crystal & space group & system & functional & remark & isotropic hyperfine parameter a for ³³S [MHz] & anisotropic ³³S hyperfine parameter b (A∥ = a + 2b) [MHz] \\
\hline
c-Si & - & sulfur on a lattice site next to the chlorine interstitial, charge 0, spin 1/2, about Cs symmetry, nucleus: S with 2 Si at 2.18 Å, part of the defect, 3.28 Å from the atom with the most spin & DD-PBE0 on HSE06 geometries & the isotropic part lacks core polarization & 21.4 & 1.02 \\
InGaZnO₄ & P2/m, monoclinic & sulfur substituting for oxygen, Ga and Zn ordered in rows, charge +3, spin 1/2, on the O site with 3 In and 1 Zn at a mean 2.12 Å, about C1 symmetry, nucleus: S with 1 O at 1.63 Å, 1 Zn at 2.37 Å and 1 In at 2.49 Å, part of the defect and with the most spin & PBEsol on HSE06 geometries & this charge is never the stable one; the isotropic part lacks core polarization & 60.3 & 48.6 \\
alpha-quartz SiO₂ & P3₂21, trigonal & sulfur substituting for oxygen, charge +1, spin 1/2, about C1 symmetry, nucleus: S with 2 Si at 2.17 to 2.18 Å, part of the defect and with the most spin & HSE06 & the isotropic part lacks core polarization & 25.8 & 83.2 \\